Computed values

| Compound | System | Method | Remark | log10(equilibrium coverage) of the molecularly adsorbed species at 250 °C, as a fraction of sites and with reactions neglected |
|---|---|---|---|---|
| OH-terminated amorphous SiO2 (4.1 OH nm⁻²) | tricarbonyl(2,3-dimethylbutadiene)ruthenium adsorbed on a full inhibitor layer of (dimethylamino)trimethylsilane (bound by SiMe3(NMe2) + H* → SiC3H9* + C2H7N; 2.8 per nm²), less one molecule per cell,, 1.45 nm² surface unit cell, gas-phase pressure of 10 Pa | transition-state theory on r2SCAN+rVV10 | not checked against measurements; one patch of a glass that a learned potential made; the slab has a lower form; with estimated vibrations | -9.1 |